BaCu2Si (Pmmn) was studied in r²SCAN, where its elastic tensor component C11 equals 138 GPa, its elastic tensor component C12 equals 34.6 GPa, its elastic tensor component C13 equals 41.2 GPa, its elastic tensor component C22 equals 87.6 GPa, its elastic tensor component C23 equals 45.3 GPa and its elastic tensor component C33 equals 96.0 GPa.
Within r²SCAN, Ru2CeCP (Cmcm) is found to have an elastic tensor component C44 of 61.3 GPa, an elastic tensor component C55 of 92.5 GPa and an elastic tensor component C66 of 78.8 GPa.
AuGe2 (Pnnm) was studied in r²SCAN, where its elastic tensor component C44 equals 23.3 GPa, its elastic tensor component C55 equals 63.3 GPa and its elastic tensor component C66 equals 52.9 GPa.
Within r²SCAN, CaAs2O6 (P63/mcm) is found to have an elastic tensor component C11 of 316 GPa, an elastic tensor component C12 of 133 GPa, an elastic tensor component C13 of 52.1 GPa, an elastic tensor component C33 of 176 GPa and an elastic tensor component C44 of 37.8 GPa.
Within r2SCAN+U, VZnCsP6O18 (P1) is found to have an elastic tensor component C11 of 98.2 GPa, an elastic tensor component C12 of 26.3 GPa, an elastic tensor component C13 of 16.9 GPa, an elastic tensor component C22 of 88.7 GPa, an elastic tensor component C23 of 30.0 GPa and an elastic tensor component C33 of 72.9 GPa.
Sn2Ir3Sr (P6/mmm) was studied in r²SCAN, where its elastic tensor component C11 equals 219 GPa, its elastic tensor component C12 equals 67.2 GPa, its elastic tensor component C13 equals 115 GPa, its elastic tensor component C33 equals 330 GPa and its elastic tensor component C44 equals 80.8 GPa.
Within r²SCAN, Co2Ca2Ge2N (C2/m) is found to have an elastic tensor component C11 of 177 GPa, an elastic tensor component C12 of 40.3 GPa, an elastic tensor component C13 of 37.6 GPa, an elastic tensor component C22 of 141 GPa, an elastic tensor component C23 of 68.5 GPa and an elastic tensor component C33 of 135 GPa.
Ir2ZrHfSr (I-4m2) was studied in r²SCAN, where its elastic tensor component C11 equals 152 GPa, its elastic tensor component C12 equals 118 GPa, its elastic tensor component C13 equals 90.7 GPa, its elastic tensor component C33 equals 168 GPa, its elastic tensor component C44 equals 31.9 GPa and its elastic tensor component C66 equals 47.5 GPa.
Within r2SCAN+rVV10, Y8Si3Te4Se (R-3m) is found to have an elastic tensor component C11 of 126 GPa, an elastic tensor component C12 of 33.7 GPa, an elastic tensor component C13 of 46.7 GPa, an elastic tensor component C33 of 113 GPa, an elastic tensor component C44 of 57.5 GPa and an elastic tensor component C14 of -18.6 GPa.
calcium borohydride diammoniate (Pbcn) was studied in r2SCAN+rVV10, where its elastic tensor component C44 equals 12.1 GPa, its elastic tensor component C55 equals 6.6 GPa and its elastic tensor component C66 equals 10.7 GPa.
AuBrF6 (P21) was studied in r2SCAN+rVV10, where its elastic tensor component C11 equals 28.3 GPa, its elastic tensor component C12 equals 11.9 GPa, its elastic tensor component C13 equals 9.4 GPa, its elastic tensor component C22 equals 32.2 GPa, its elastic tensor component C23 equals 11.3 GPa and its elastic tensor component C33 equals 33.4 GPa.
Within r2SCAN+rVV10, SnHgTl2Te4 (I-42m) is found to have an elastic tensor component C11 of 39.4 GPa, an elastic tensor component C12 of 19.5 GPa, an elastic tensor component C13 of 17.4 GPa, an elastic tensor component C33 of 56.8 GPa, an elastic tensor component C44 of 15.9 GPa and an elastic tensor component C66 of 15.8 GPa.
ZnSc3O (Pm-3m) was studied in r²SCAN, where its elastic tensor component C11 equals 222 GPa, its elastic tensor component C12 equals 52.1 GPa and its elastic tensor component C44 equals 81.9 GPa.
Within r²SCAN, AgLiO (I4/mmm) is found to have an elastic tensor component C11 of 119 GPa, an elastic tensor component C12 of 82.3 GPa, an elastic tensor component C13 of 42.8 GPa, an elastic tensor component C33 of 100 GPa, an elastic tensor component C44 of 14.7 GPa and an elastic tensor component C66 of 61.9 GPa.
Y4IrPd3 (P4/mmm) was studied in r²SCAN, where its elastic tensor component C11 equals 148 GPa, its elastic tensor component C12 equals 90.0 GPa, its elastic tensor component C13 equals 77.1 GPa, its elastic tensor component C33 equals 162 GPa, its elastic tensor component C44 equals 35.8 GPa and its elastic tensor component C66 equals 34.0 GPa.
Within r2SCAN+rVV10, C6H8CdI2N4 (C2/c) is found to have an elastic tensor component C46 of 1.7 GPa.
Ga2ZnAu4Ca (R-3m) was studied in r²SCAN, where its elastic tensor component C11 equals 140 GPa, its elastic tensor component C12 equals 86.1 GPa, its elastic tensor component C13 equals 57.6 GPa, its elastic tensor component C33 equals 76.8 GPa, its elastic tensor component C44 equals 6.2 GPa and its elastic tensor component C14 equals -2.6 GPa.
Within r²SCAN, Bi2Rh2Sr (P21/m) is found to have an elastic tensor component C44 of 19.8 GPa, an elastic tensor component C55 of 22.5 GPa, an elastic tensor component C66 of 6.9 GPa, an elastic tensor component C15 of 4.9 GPa, an elastic tensor component C25 of -4.3 GPa and an elastic tensor component C35 of -0.3 GPa.
Within r2SCAN+rVV10, Te3Se (Im-3m) is found to have an elastic tensor component C11 of 102 GPa, an elastic tensor component C12 of 42.0 GPa and an elastic tensor component C44 of 2.4 GPa.
Ag5B2F12 (P-1) was studied in r²SCAN, where its elastic tensor component C11 equals 58.9 GPa, its elastic tensor component C12 equals 35.7 GPa, its elastic tensor component C13 equals 39.6 GPa, its elastic tensor component C22 equals 63.5 GPa, its elastic tensor component C23 equals 40.8 GPa and its elastic tensor component C33 equals 63.8 GPa.
ZnRhY (Pnma) was studied in r²SCAN, where its elastic tensor component C11 equals 154 GPa, its elastic tensor component C12 equals 89.6 GPa, its elastic tensor component C13 equals 73.3 GPa, its elastic tensor component C22 equals 134 GPa, its elastic tensor component C23 equals 107 GPa and its elastic tensor component C33 equals 161 GPa.
Within r2SCAN+U, MnFe2Ti3P6O24 (P1) is found to have an elastic tensor component C11 of 180 GPa, an elastic tensor component C12 of 107 GPa, an elastic tensor component C13 of 96.3 GPa, an elastic tensor component C22 of 184 GPa, an elastic tensor component C23 of 93.6 GPa and an elastic tensor component C33 of 208 GPa.
Sn4PtRh3Ca2 (P-4m2) was studied in r²SCAN, where its elastic tensor component C11 equals 118 GPa, its elastic tensor component C12 equals 85.8 GPa, its elastic tensor component C13 equals 102 GPa, its elastic tensor component C33 equals 149 GPa, its elastic tensor component C44 equals 26.5 GPa and its elastic tensor component C66 equals 30.3 GPa.
Ru4MnCr (Amm2) was studied in r²SCAN, where its elastic tensor component C11 equals 443 GPa, its elastic tensor component C12 equals 116 GPa, its elastic tensor component C13 equals 133 GPa, its elastic tensor component C22 equals 403 GPa, its elastic tensor component C23 equals 153 GPa and its elastic tensor component C33 equals 409 GPa.
Within r²SCAN, IrNbP (P-62m) is found to have an elastic tensor component C11 of 404 GPa, an elastic tensor component C12 of 208 GPa, an elastic tensor component C13 of 188 GPa, an elastic tensor component C33 of 324 GPa and an elastic tensor component C44 of 119 GPa.
Bi3InBa3 (Cmce) was studied in r2SCAN+rVV10, where its elastic tensor component C44 equals 12.0 GPa, its elastic tensor component C55 equals 10.1 GPa and its elastic tensor component C66 equals 12.3 GPa.
C3H10Cl2N2O4 (P-1) was studied in r2SCAN+rVV10, where its elastic tensor component C45 equals 0.3 GPa, its elastic tensor component C46 equals -0.8 GPa and its elastic tensor component C56 equals -0.3 GPa.
cesium dihydrogen phosphate (P21) was studied in r²SCAN, where its elastic tensor component C46 equals -2.0 GPa.
Ti2TaMo3 (Cmmm) was studied in r²SCAN, where its elastic tensor component C11 equals 245 GPa, its elastic tensor component C12 equals 196 GPa, its elastic tensor component C13 equals 163 GPa, its elastic tensor component C22 equals 221 GPa, its elastic tensor component C23 equals 160 GPa and its elastic tensor component C33 equals 273 GPa.
Within r²SCAN, CuBaS2 (P4/nmm) is found to have an elastic tensor component C11 of 91.2 GPa, an elastic tensor component C12 of 70.2 GPa, an elastic tensor component C13 of 28.6 GPa, an elastic tensor component C33 of 101 GPa, an elastic tensor component C44 of 19.6 GPa and an elastic tensor component C66 of 39.7 GPa.
CuCo3P4O16 (Pm) was studied in r2SCAN+U, where its elastic tensor component C44 equals 50.4 GPa, its elastic tensor component C55 equals 46.9 GPa, its elastic tensor component C66 equals 34.7 GPa, its elastic tensor component C15 equals 5.3 GPa, its elastic tensor component C25 equals 0.9 GPa and its elastic tensor component C35 equals 10.4 GPa.
Within r2SCAN+rVV10, Bi3YS6 (P21/m) is found to have an elastic tensor component C11 of 84.8 GPa, an elastic tensor component C12 of 34.8 GPa, an elastic tensor component C13 of 35.1 GPa, an elastic tensor component C22 of 105 GPa, an elastic tensor component C23 of 25.8 GPa and an elastic tensor component C33 of 59.8 GPa.